Ta2WB2, slab cut parallel to the (100) plane, thickness ≈ 12 Å, indices referred to the ordered cell
functional: HSE12s
density of states within about 0.2 eV of the Fermi level: 0.340 states/eV per atom

trigonal Ni2AgIn (space group P-3m1), (10-10) facet, 10.2-Å-thick slab
functional: r2SCAN+rVV10
density of states within about 0.2 eV of the Fermi level: 0.647 states/eV per atom